Calculated properties

Task: estimate the r²SCAN+rVV10 result for the LaInO3(001) (orthorhombic perovskite type)/Ir(111) interface (remark: this method failed a lab check: a work of adhesion's change between two substrates).
Answer: work of interfacial separation per unit area 1.99 J/m2, min(W_sep, 2γ_metal) 1.99 J/m2 and θ_c 108 degrees

Task: estimate the r²SCAN+rVV10 result for the Ta2Se3(10-1)/Cu(110) interface, lattice match 4.
Answer: interface separation energy 1.18 J/m2, smallest cross-interface atomic separation 2.33 angstrom and ΔΦ (Ta2Se3 relative to Cu) 0.120 eV